DFT results

ZnGa2GeN4 in I-42m by DFT-r2SCAN → electronic dielectric permittivity εel (r2SCAN meta-GGA) 5.53
AgBiW2O8 in C2/m by r2SCANh → ΔHf -1.86 eV atom⁻¹
ScHf3 in Pm-3m by DFT-r2SCAN → total magnetic moment per atom 0.00 μB/atom
Cu2NiSiO5 in C2/m by Boltzmann equation in r2SCAN+U (remark: without scattering by spins) → lattice thermal conductivity anisotropy κ_max/κ_min at 300 K (r2SCAN+U, BTE) 2.50, smallest principal value of the lattice thermal conductivity tensor at 300 K from the Boltzmann transport equation with r²SCAN+U 4.40 W/(m K), average lattice thermal conductivity at 300 K (r2SCAN+U) 7.07 W/(m K)
Hg3ZnS4 in I-42m, wavelength: 355, thickness: 2000, diameter: 50, bias: 3, gap: HSE06, bands: semilocal by a photodiode's simulation (drift-diffusion, with HSE06's gap and AMSET on r2SCAN's bands) → photodiode cut-off frequency 12.65 GHz, quantum efficiency η at λ = 355 nm 100 %, bandwidth-efficiency product 12.65 GHz, saturation photocurrent per unit area 863.7 A/cm²
ZnSiAsP in Cc, (221) surface plane by DFT-r2SCAN → specific surface energy 0.91 J/m2
Sc2O in I4_1/amd, temperature: 1600 by PET-MAD, by classical dynamics at 300 K → linear thermal expansivity at 300 K by molecular dynamics using a universal machine-learned force field 13.1 ×10⁻⁶ K⁻¹
C2A in Ima2 by DFT-r2SCAN → high-frequency relative permittivity 3.21, wavenumber of the lowest optical phonon at the Γ point 161 cm^-1, highest zone-centre phonon wavenumber with the longitudinal-optical (LO) correction 901 cm^-1
Li3FeV4O12 in C2 by r2SCAN+U (remark: without LO-TO splitting) → highest Γ-point phonon frequency 905 cm^-1
ZnInGaO4 in R3m by DFT-r2SCAN → electronic dielectric permittivity εel (r2SCAN meta-GGA) 4.09 [experiment: ZnInGaO4 (phase not stated): electronic permittivity 3.6]
MgNiMn3O8 in Pmn2_1 by r2SCAN+U → cell volume per atom 10.1 A^3/atom
Ru3Ir7 in C2/m by DFT-r2SCAN → B0 368 GPa
AuGaO2 in P6_3/mmc by DFT-r2SCAN → B0 179 GPa
V5SiB2 T2 phase, (112) surface plane by DFT-r2SCAN → specific surface energy 3.47 J/m2
Zr5O2N in C2/c, (11-1) surface plane by DFT-r2SCAN → specific surface energy 1.86 J/m2
Sr3ZnO4 in R-3c by TASK → theoretical min. direct gap minus Eg (TASK mGGA) 0.00 eV